CrMoN2 in P63/mmc
functional: DFT-PBE
remark: doubtful
lattice parameter along the a axis: 2.818 Å
c lattice constant: 10.72 Å

lithium metaborate in P21/c, no. 14, point defect N_{O} (4-fold site), 1 in 16
functional: MACE-MPA-0+D3(BJ) (machine-learned potential)
ΔE_sub: 5.49 eV

hafnium germanate in Cmmm, no. 65, neutral point defect O_{i}, 24-atom cell, from the pure elements
functional: MS2
remark: doubtful: it includes the strain energy of another functional's geometry
E_form: 0.84 eV

alpha-germanium monotelluride, neutral point defect V_{Te}, 32-atom cell, Te-rich
functional: SevenNet-l3i5 (machine-learned potential)
E_form: 2.04 eV

Hf4Ti2C3N3 in C2/m, B substituting for C (next to 2 Hf and 4 Ti), 16.7% B
functional: DFT-PBEsol
DOS near E_F (about ±0.4 eV): 0.249 states/eV per atom

(010)-oriented nitrate of potash phase IV surface in Pnma, no. 62, 5.3 Å film
functional: PBEsol+D3
calculated minimum direct band gap: 3.187 eV

In2GaSb3 in P3m1, no. 156, neutral point defect V_{Ga}, under +2% of biaxial strain in the (0001) plane ({111} on the underlying cubic axes), 24-atom cell
functional: DFT-PBEsol
average outward displacement of the defect's nearest neighbors: -0.312 Å
largest displacement of a host atom: 0.957 Å

AgFeGa4Se8 in P1, no. 1, point defect As_{Se} (site 2 of 4), 1 in 16
functional: PET-OMat-S (machine-learned potential)
ΔE_sub: 1.11 eV

high-temperature clinoenstatite (MgSiO3) in C2/c, (001) surface, 7.4 Å film
functional: rigid-ion Morse (force field)
γ_surf: 1.62 J m-2

Au in Fm-3m, neutral H interstitial, 27-atom cell, from the pure elements
functional: DFT-PBE
remark: doubtful
E_form: 0.59 eV

Ba2LaNbO6 in C2/m, (010) surface, 6.1 Å film
functional: DFT-PBE
IP: 4.58 eV

SnGeSeTe in Pm, no. 6, isolated sheet, 3 layers
functional: DFT (LDA)
remark: doubtful
IP: 4.07 eV